Formula, Symmetry, Functional, Phonon cut-off frequency ν_max [cm-1], Frequency of the highest longitudinal optical (LO) mode at the Γ point [cm-1], Mean phonon frequency [cm-1], Debye temp. (from avg. phonon frequency) [K], max. phononic bandgap width [cm-1], Vibrational zero-point energy [meV per atom]
Mo2CaO4, "Fd-3m, #227", r²SCAN+U, 615, 615, 340, 653, 38, 63.3
AgYBaSe3, "Cmcm, #63", r²SCAN+rVV10, 214, 214, 118, 227, 0, 22.0